Relaxed structures from a DFT study of Ti on B's site at the perfect screw dislocation in BN (F-43m)

They can include metastable forms and reference structures, such as a clean host or a free molecule. Learned potentials proposed many of the starting structures, and made any amorphous part.

The defect in the dipole's cell (B287N288Ti, net moment 1 μB), relaxed in r2SCAN:
576
Lattice="13.5706 -12.5353 1.2763 13.1723 12.5353 -1.2763 0 0 10.2107" pbc="T T T"
B 9.376 6.501 -0.492
N 9.374 8.062 -0.476
N 10.879 3.884 -0.358
N 16.786 6.028 -0.356
B 18.266 6.556 -0.431
N 15.319 3.928 -0.275
B 12.356 4.415 -0.314
B 16.787 4.469 -0.328
N 12.35 5.977 -0.338
B 13.824 6.517 -0.311
N 13.82 8.081 -0.283
B 10.878 8.57 -0.321
B 15.289 8.621 -0.276
N 13.875 1.821 -0.158
B 15.329 2.365 -0.193
N 15.274 10.189 -0.195
N 10.979 10.103 -0.07
B 12.356 10.683 -0.12
B 9.506 0.194 0.008
B 2.742 0.285 0.03
B 13.914 0.253 -0.02
N 23.673 0.005 0.068
B 25.117 0.323 0.067
B 16.911 -1.808 0.187
N 8.153 -0.385 0.245
B 7.049 0.387 0.244
N 2.709 1.853 0.173
N 11.047 -2.398 0.252
B 4.16 2.398 0.253
N 4.16 3.953 0.34
N 9.574 -4.48 0.457
B 19.921 -3.919 0.497
N 19.891 -2.343 0.458
B 8.085 -1.858 0.482
N 7.13 1.864 0.505
B 22.008 2.361 0.509
N 22.007 3.913 0.525
B 5.637 4.474 0.454
B 7.129 6.533 0.593
B 6.577 -3.897 0.768
N 6.575 -2.335 0.816
B 21.384 -1.871 0.768
N 20.498 1.872 0.779
B 8.65 2.33 0.79
N 8.641 3.891 0.759
B 19.009 4.479 0.822
N 10.123 5.97 0.835
N 19.013 6.03 0.799
N 5.09 -4.419 0.867
N 17.532 3.953 0.937
B 10.129 4.409 0.858
B 11.61 6.487 0.921
B 16.043 6.543 0.942
N 21.527 -0.391 1.022
B 20.416 0.387 1.027
B 17.53 2.397 1.025
N 13.105 3.901 0.995
B 14.573 4.441 0.991
N 14.569 6.004 0.965
N 11.614 8.036 0.958
N 16.038 8.107 0.967
B 13.085 8.593 1.011
B 3.557 -1.807 1.086
N 11.661 1.796 1.076
N 16.078 1.85 1.106
B 13.12 2.336 1.076
N 13.102 10.166 1.113
B 14.534 10.708 1.138
B 16.109 0.283 1.249
N 10.29 -0.319 1.341
N 14.668 -0.263 1.296
N 25.866 -0.264 1.276
N 3.5 -0.233 1.258
N 19.061 -0.205 1.288
B 11.717 0.224 1.263
B 0.557 0.269 1.312
B 4.924 0.324 1.336
B 22.872 0.278 1.331
B 14.704 -1.83 1.429
N 11.898 -10.663 1.496
B 13.338 -10.158 1.488
B 13.263 -3.934 1.549
N 13.25 -2.372 1.467
N 17.671 -2.327 1.545
B 10.298 -1.878 1.526
N 4.908 1.88 1.526
N 13.313 -8.604 1.562
B 14.775 -8.078 1.564
N 14.765 -6.519 1.588
B 11.8 -6.026 1.636
B 16.235 -5.988 1.61
N 11.795 -4.47 1.606
N 16.226 -4.427 1.585
B 17.697 -3.899 1.624
B 19.128 -1.793 1.576
B 10.326 -8.107 1.698
N 10.32 -6.553 1.714
N 8.837 -2.417 1.703
N 22.777 1.828 1.652
B 6.367 2.41 1.707
N 19.209 -6.51 1.75
B 8.829 -3.947 1.776
N 6.388 3.945 1.779
N 20.698 -4.446 1.856
B 7.885 4.438 1.946
B 21.253 4.452 1.888
N 7.884 5.994 1.939
B 7.329 -5.994 1.954
N 7.331 -4.44 1.96
B 22.202 -3.949 2.034
N 22.219 -2.419 2.093
B 19.737 2.414 2.127
N 19.758 3.951 2.052
B 9.377 6.499 2.063
B 18.267 6.556 2.122
N 9.379 8.05 2.083
B 4.341 -3.897 2.202
N 9.428 1.777 2.225
N 10.88 3.883 2.194
B 12.357 4.412 2.239
B 16.788 4.468 2.225
N 12.353 5.971 2.215
N 16.787 6.027 2.196
B 13.827 6.513 2.242
B 10.861 8.571 2.214
N 4.323 -2.326 2.283
B 5.79 -1.793 2.251
N 18.277 1.88 2.304
B 10.896 2.314 2.276
N 15.319 3.928 2.277
N 13.825 8.078 2.271
B 15.294 8.62 2.278
N 10.86 10.137 2.332
B 23.703 -1.875 2.351
N 13.875 1.82 2.394
B 15.33 2.364 2.36
N 15.284 10.188 2.363
B 12.32 10.681 2.4
N 1.312 -0.255 2.543
N 23.667 -0.298 2.526
N 5.698 -0.205 2.535
B 13.915 0.253 2.533
B 18.291 0.323 2.493
N 12.474 -0.291 2.581
N 16.864 -0.234 2.571
B 9.506 0.194 2.561
B 25.096 0.241 2.591
B 2.747 0.288 2.585
N 14.085 -10.696 2.721
N 15.457 -2.347 2.749
B 12.5 -1.856 2.721
B 16.912 -1.807 2.743
N 2.712 1.856 2.727
B 15.535 -10.161 2.751
N 15.521 -8.597 2.83
N 14.01 -4.448 2.837
B 15.477 -3.912 2.828
N 11.046 -2.398 2.805
N 8.153 -0.385 2.798
B 7.049 0.388 2.797
B 4.161 2.4 2.807
B 11.099 -10.183 2.851
N 11.078 -8.627 2.92
B 12.557 -8.099 2.872
B 16.987 -8.063 2.881
N 12.545 -6.541 2.892
N 16.983 -6.505 2.908
B 14.019 -6.008 2.865
B 11.05 -3.952 2.894
N 4.161 3.954 2.893
B 9.573 -6.026 3.037
B 18.462 -5.98 2.979
N 9.574 -4.48 3.01
N 18.456 -4.419 2.956
B 19.945 -3.899 3.05
N 19.942 -2.335 3.001
B 8.085 -1.857 3.035
B 5.638 4.476 3.007
N 7.13 1.864 3.057
B 22.02 2.352 3.053
N 22.008 3.911 3.082
B 7.13 6.534 3.146
N 8.082 -6.532 3.164
B 6.578 -3.897 3.321
B 21.457 -1.851 3.328
N 20.499 1.874 3.333
B 8.649 2.33 3.341
N 8.64 3.891 3.31
N 5.091 -4.419 3.419
N 6.575 -2.334 3.369
B 10.129 4.407 3.41
B 19.009 4.478 3.375
N 10.123 5.966 3.387
N 19.013 6.03 3.352
N 13.106 3.896 3.546
N 17.531 3.953 3.49
B 14.574 4.438 3.543
N 14.571 6.001 3.516
B 11.607 6.488 3.465
B 16.044 6.541 3.495
N 11.606 8.047 3.492
N 16.04 8.105 3.519
B 3.562 -1.807 3.642
N 21.524 -0.381 3.583
B 20.417 0.393 3.582
N 11.661 1.794 3.628
B 13.12 2.334 3.628
B 17.53 2.397 3.578
B 13.077 8.591 3.555
N 13.068 10.158 3.642
N 16.078 1.85 3.659
B 14.522 10.704 3.679
N 14.668 -0.263 3.849
N 25.853 -0.284 3.818
N 3.502 -0.233 3.812
N 19.065 -0.205 3.84
B 11.717 0.223 3.816
B 22.877 0.201 3.845
B 16.109 0.283 3.802
N 10.29 -0.32 3.894
B 0.55 0.259 3.86
B 4.925 0.324 3.889
N 11.863 -10.722 4.045
B 13.323 -10.185 4.038
N 13.249 -2.372 4.02
B 14.703 -1.83 3.982
N 13.303 -8.62 4.115
B 14.772 -8.085 4.117
N 14.764 -6.523 4.141
N 16.228 -4.427 4.136
B 13.263 -3.934 4.102
N 17.685 -2.327 4.093
B 10.298 -1.878 4.079
B 19.157 -1.795 4.123
N 4.907 1.879 4.08
B 11.799 -6.027 4.19
B 16.237 -5.989 4.161
N 11.795 -4.471 4.159
B 17.704 -3.897 4.173
N 22.794 1.788 4.174
B 10.325 -8.109 4.254
N 10.319 -6.554 4.268
N 19.211 -6.509 4.303
B 8.829 -3.947 4.329
N 8.837 -2.417 4.256
B 6.366 2.409 4.26
N 6.387 3.943 4.332
N 20.7 -4.446 4.41
B 21.255 4.447 4.438
B 7.329 -5.995 4.507
N 7.331 -4.44 4.513
B 7.883 4.435 4.498
N 7.882 5.989 4.49
B 22.199 -3.953 4.589
N 19.758 3.95 4.605
B 9.374 6.492 4.614
N 9.374 8.04 4.631
N 22.207 -2.42 4.657
B 19.738 2.413 4.678
N 10.879 3.879 4.746
N 16.787 6.027 4.749
B 18.266 6.556 4.675
B 10.857 8.559 4.746
B 4.343 -3.898 4.755
N 4.327 -2.327 4.837
B 5.792 -1.794 4.804
N 9.427 1.775 4.777
B 10.895 2.312 4.828
N 15.319 3.928 4.831
B 12.357 4.409 4.788
B 16.787 4.468 4.778
N 12.354 5.964 4.759
B 13.826 6.51 4.791
N 13.824 8.075 4.816
B 15.293 8.617 4.827
N 10.852 10.123 4.816
B 23.675 -1.883 4.854
N 13.874 1.82 4.947
N 18.276 1.879 4.856
B 15.329 2.364 4.913
N 15.279 10.186 4.907
B 12.314 10.672 4.931
B 18.291 0.321 5.045
N 1.303 -0.262 5.092
N 12.474 -0.291 5.134
N 23.661 -0.318 5.064
N 5.698 -0.206 5.089
N 16.864 -0.236 5.122
B 9.506 0.193 5.113
B 25.088 0.227 5.136
B 2.743 0.284 5.136
B 13.914 0.253 5.086
N 14.076 -10.707 5.271
B 15.53 -10.165 5.303
N 15.458 -2.348 5.298
B 12.5 -1.856 5.273
B 16.916 -1.809 5.291
B 7.049 0.386 5.35
N 2.708 1.851 5.279
B 11.093 -10.21 5.396
N 15.517 -8.602 5.382
B 12.551 -8.109 5.424
B 16.985 -8.065 5.433
N 12.544 -6.547 5.444
B 14.017 -6.012 5.416
N 14.009 -4.45 5.388
B 11.049 -3.953 5.446
B 15.477 -3.913 5.379
N 11.046 -2.399 5.358
N 8.153 -0.386 5.351
B 4.158 2.396 5.359
N 4.157 3.95 5.445
N 11.076 -8.641 5.469
N 16.981 -6.507 5.46
B 18.46 -5.983 5.531
N 18.454 -4.422 5.507
N 19.935 -2.337 5.549
B 9.572 -6.028 5.589
N 9.574 -4.481 5.563
B 19.941 -3.902 5.6
B 8.085 -1.858 5.588
N 7.129 1.862 5.61
B 22.02 2.333 5.599
N 22.009 3.899 5.628
B 5.635 4.471 5.559
N 8.081 -6.534 5.717
B 7.124 6.526 5.697
B 6.577 -3.897 5.874
N 6.576 -2.335 5.922
B 21.45 -1.862 5.877
N 20.499 1.867 5.884
B 8.648 2.328 5.893
N 8.638 3.886 5.863
B 19.008 4.478 5.926
N 10.121 5.956 5.936
N 19.013 6.03 5.904
N 5.091 -4.419 5.973
N 17.531 3.952 6.042
B 10.128 4.402 5.962
B 11.609 6.474 6.007
B 16.042 6.542 6.048
N 11.612 8.01 6.021
N 21.519 -0.389 6.14
B 20.413 0.387 6.142
B 17.529 2.397 6.129
N 13.104 3.899 6.1
B 14.573 4.44 6.096
N 14.568 6.003 6.069
N 16.037 8.105 6.071
B 13.079 8.581 6.098
B 3.559 -1.808 6.191
N 11.661 1.795 6.182
N 16.077 1.85 6.211
B 13.119 2.335 6.182
N 13.084 10.153 6.174
B 14.525 10.7 6.223
N 10.29 -0.32 6.447
N 14.668 -0.264 6.401
N 25.846 -0.293 6.366
N 3.499 -0.236 6.364
N 19.059 -0.208 6.391
B 11.716 0.224 6.369
B 22.869 0.189 6.395
B 0.544 0.254 6.41
B 4.922 0.322 6.442
B 16.109 0.283 6.353
B 14.703 -1.831 6.533
N 11.859 -10.734 6.594
B 13.317 -10.193 6.59
N 13.249 -2.373 6.572
N 17.674 -2.33 6.639
B 10.298 -1.878 6.631
N 4.905 1.876 6.631
N 13.3 -8.627 6.667
B 14.768 -8.09 6.669
N 14.761 -6.527 6.693
B 11.798 -6.031 6.741
B 16.233 -5.993 6.713
N 11.794 -4.473 6.711
N 16.224 -4.43 6.687
B 13.262 -3.936 6.654
B 17.696 -3.9 6.723
B 19.141 -1.801 6.67
N 22.796 1.78 6.722
B 10.325 -8.118 6.802
N 10.319 -6.559 6.819
N 8.838 -2.417 6.809
B 6.364 2.406 6.812
N 19.206 -6.514 6.855
B 8.829 -3.947 6.881
N 6.383 3.938 6.884
N 20.69 -4.454 6.96
B 7.88 4.429 7.049
B 21.252 4.45 6.985
N 7.875 5.977 7.042
B 7.329 -5.994 7.058
N 7.331 -4.44 7.066
B 22.19 -3.966 7.135
N 22.193 -2.433 7.195
B 19.735 2.412 7.228
N 19.757 3.95 7.155
B 9.368 6.482 7.162
B 18.265 6.556 7.227
N 9.361 8.021 7.173
N 10.934 10.014 7.21
B 4.34 -3.897 7.308
N 9.427 1.776 7.33
N 10.878 3.882 7.3
B 12.355 4.414 7.344
B 16.787 4.468 7.33
N 12.349 5.974 7.318
N 16.786 6.027 7.302
B 13.823 6.514 7.346
B 10.87 8.522 7.266
N 4.323 -2.327 7.389
B 23.68 -1.918 7.354
B 5.79 -1.794 7.357
N 18.276 1.878 7.408
B 10.895 2.314 7.382
N 15.318 3.928 7.383
N 13.818 8.078 7.371
B 15.288 8.619 7.381
N 13.874 1.821 7.5
B 15.329 2.364 7.465
N 15.272 10.186 7.461
B 12.325 10.652 7.464
N 1.299 -0.264 7.644
N 23.665 -0.332 7.63
N 5.697 -0.207 7.641
B 13.914 0.253 7.638
B 18.289 0.321 7.595
N 12.474 -0.291 7.687
N 16.863 -0.236 7.675
B 9.506 0.194 7.666
B 25.086 0.222 7.691
B 2.74 0.283 7.689
N 14.072 -10.712 7.823
B 12.5 -1.856 7.826
B 16.911 -1.809 7.84
N 2.706 1.849 7.83
B 11.092 -10.216 7.945
B 15.527 -10.169 7.854
N 15.513 -8.605 7.934
N 14.008 -4.451 7.941
B 15.476 -3.914 7.931
N 11.046 -2.399 7.91
N 15.456 -2.349 7.851
N 8.152 -0.386 7.903
B 7.048 0.387 7.903
B 4.156 2.394 7.911
N 11.075 -8.644 8.021
B 12.55 -8.111 7.975
B 16.981 -8.07 7.985
N 12.543 -6.548 7.996
N 16.976 -6.511 8.012
B 14.016 -6.013 7.969
B 11.05 -3.953 7.998
N 4.154 3.945 7.997
B 9.572 -6.028 8.139
B 18.452 -5.991 8.083
N 9.574 -4.481 8.115
N 18.443 -4.428 8.057
B 19.918 -3.918 8.145
N 19.894 -2.334 8.073
B 8.085 -1.858 8.14
B 22.007 2.362 8.146
B 5.628 4.464 8.112
N 7.129 1.863 8.163
N 22.005 3.914 8.175
B 7.104 6.503 8.247
N 8.081 -6.533 8.266
B 6.577 -3.897 8.426
B 21.379 -1.885 8.395
N 20.497 1.872 8.435
B 8.649 2.329 8.447
N 8.64 3.889 8.417
N 5.09 -4.419 8.525
N 6.575 -2.335 8.475
B 10.129 4.407 8.517
B 19.008 4.479 8.479
N 10.121 5.967 8.493
N 19.013 6.03 8.457
N 17.531 3.952 8.595
B 14.573 4.441 8.649
N 14.568 6.004 8.623
B 11.604 6.493 8.574
B 16.041 6.543 8.6
N 11.604 8.054 8.6
N 16.036 8.106 8.624
B 3.556 -1.808 8.745
N 21.53 -0.386 8.702
B 20.418 0.391 8.696
N 11.661 1.796 8.734
B 13.12 2.336 8.734
B 17.53 2.397 8.682
N 13.104 3.901 8.653
B 13.073 8.593 8.661
N 13.061 10.157 8.745
N 16.078 1.85 8.764
B 14.516 10.704 8.782
N 25.831 -0.294 8.926
N 3.498 -0.235 8.916
N 19.061 -0.206 8.944
B 11.717 0.224 8.921
B 16.109 0.283 8.906
N 10.29 -0.319 8.999
N 14.668 -0.264 8.954
B 0.542 0.253 8.967
B 4.922 0.322 8.994
B 22.858 0.274 8.957
N 11.858 -10.732 9.148
B 13.318 -10.193 9.142
N 13.249 -2.373 9.125
B 14.703 -1.831 9.086
N 13.3 -8.625 9.22
B 14.768 -8.089 9.221
N 14.761 -6.526 9.246
N 16.224 -4.43 9.241
B 13.263 -3.935 9.206
N 17.672 -2.329 9.196
B 10.298 -1.878 9.183
B 19.13 -1.794 9.215
N 4.906 1.877 9.184
B 11.799 -6.028 9.293
B 16.232 -5.993 9.267
N 11.795 -4.471 9.263
B 17.695 -3.902 9.278
N 22.784 1.835 9.264
B 10.325 -8.11 9.351
N 10.319 -6.554 9.37
N 19.194 -6.529 9.408
B 8.829 -3.947 9.434
N 8.837 -2.417 9.361
B 6.366 2.408 9.365
N 6.386 3.942 9.438
N 20.65 -4.505 9.509
B 21.252 4.452 9.542
B 7.329 -5.995 9.611
N 7.331 -4.441 9.618
B 7.885 4.435 9.605
N 7.881 5.988 9.597
B 22.125 -4.011 9.662
N 21.922 -2.542 9.66
N 19.758 3.951 9.709
B 19.736 2.414 9.782
B 4.34 -3.897 9.86
N 4.322 -2.326 9.941
B 5.79 -1.794 9.909
Ti 23.582 -1.797 9.942
N 9.428 1.777 9.883
B 10.896 2.315 9.935
N 18.277 1.879 9.961
N 1.301 -0.261 10.197
N 12.474 -0.291 10.239
N 5.698 -0.206 10.193
N 16.863 -0.236 10.229
B 18.289 0.322 10.15
N 14.075 -10.707 10.376
B 15.529 -10.168 10.406
N 15.457 -2.347 10.405
B 12.5 -1.856 10.379
B 11.102 -10.185 10.498
N 15.516 -8.602 10.487
B 12.556 -8.1 10.527
B 16.982 -8.068 10.538
N 12.545 -6.542 10.548
B 14.018 -6.009 10.522
N 14.009 -4.448 10.494
B 15.476 -3.913 10.485
N 11.078 -8.627 10.571
N 16.977 -6.51 10.566
B 18.453 -5.989 10.637
N 18.442 -4.428 10.616
B 11.05 -3.952 10.551
B 9.573 -6.026 10.693
N 8.081 -6.532 10.82
